MgRuIrGe (space group No. 216), neutral missing germanium atom, pure-element reservoirs, 32-atom supercell; PET-OMAD-S (machine-learned potential); E_form 4.68 eV
In₇Sn₅ (space group No. 25), zinc substitutional on tin (next to 6 In and 6 Sn), sublattice concentration 1/15; r²SCAN; substitution energy 0.16 eV
Zn₃SSeTe (100) (space group No. 44), 6.0 Å thick film; GGA-PBEsol; theoretical E_gap 1.48 eV
RuNiCuAl₂ (100) (space group No. 107), 8.9 Å thick film; LDA; electronic DOS in a window of about ±0.2 eV centered on the Fermi energy 0.535 states/eV per atom
Pd6AlSn2 (space group P-62m), (10-10) surface, 6.1 Å film; r²SCAN (remark: doubtful); workfunction 4.66 eV
Y₂Cu₄AlGa₃ (space group No. 38); GGA-PBEsol; volume per atom 16.7 A^3/atom
SnGeSeTe (112̄0) (space group No. 160), 8.4 Å thick film; r²SCAN; theoretical minimum direct energy gap 1.122 eV
RbLi₂BiCl₆ (112̄0) (space group No. 148), 13.1 Å thick film; r²SCAN (remark: doubtful: the cells may differ in a second way, such as a distortion that only some of them made, so their differences needn't come from the stated change); EA 3.46 eV